| Crystal | Symmetry | Case | Theory | Remark | Result |
|---|---|---|---|---|---|
| wurtzite AlN | - | C at an interstitial site, total magnetic moment 2 μB for q = 0 and 1 μB for q = -1, metastable configuration at q = 0 | r²SCAN | the spin is unsure | configuration coordinate displacement ΔQ for the 0/-1 transition 1.84 amu^½ Å; largest atomic displacement between the 0 and -1 charge states 0.28 Å |
| glassy InGaZnO₄ | - | O atom (neighbours Zn at 2.05 Å (which has 5 O), In at 2.12 Å (5 O), In at 2.18 Å (5 O), In at 2.27 Å (5 O); 2.72 Å from the defect) at an O vacancy holding one H (charge +1; as H on metal; the missing O was bonded to 3 In and 1 Zn; nearest metals In at 2.1 Å, In at 2.3 Å, In at 2.4 Å, Zn at 2.4 Å and Zn at 3.0 Å) | r²SCAN | such values missed their lab check; a learned potential made the glass | ¹⁷O quadrupolar coupling constant C_Q 1.44 MHz; electric field gradient asymmetry parameter 0.73 |
| single K atom on freestanding pristine monolayer 1H-WS₂ | - | - | RPBE on r²SCAN+rVV10 geometries | the same calculation in r2SCAN+rVV10 missed its lab check | E_bind at the most favourable binding site, free-atom reference, positive when bound 0.75 eV; ΔE_TS for atom permeation, referenced to the gas-phase atom 11.20 eV |
| monoclinic HfO₂ | P2₁/c, no. 14 | pair made of an O vacancy and substitutional F on the O site, 3-fold Hf-coordinated O site (mean distance 2.08 Å) and 3-fold Hf-coordinated O site (mean distance 2.08 Å), total magnetic moment 1 μB for q = +2 and 0 μB for q = +1, metastable configuration for q = +1 | HSE06 | the pair isn't bound at some charges | configuration coordinate displacement ΔQ for the +2/+1 transition 3.43 amu^½ Å; largest atomic displacement between the +2 and +1 charge states 0.17 Å |